DFT results

Mg2TiSiN4 (Pmn21, no. 31), O on the N site (O_N) (site 1 of 3), site fraction 1/16 by DD-RSH-CAM (remark: doubtful) => calculated widest gap near the Fermi level 3.324 eV
ordered GaSe0.375S0.625 (P1, no. 1) by PBEsol+D3(BJ) => calculated widest gap near the Fermi level 1.250 eV, calculated gap between filled and empty levels 1.250 eV
AgCu2VSe4 (P-42m, no. 111) by RS-DDH => calculated widest gap near the Fermi level 1.669 eV, calculated gap between filled and empty levels 1.669 eV
Sn6SiO8 (I-4m2, no. 119), Ga on the Sn site (Ga_Sn), site fraction 1/12 by DD-r2SCANH => calculated widest gap near the Fermi level 1.792 eV, calculated gap between filled and empty levels 1.792 eV, net spin moment of the cell 1 μB, largest spin moment on one atom 0.367 μB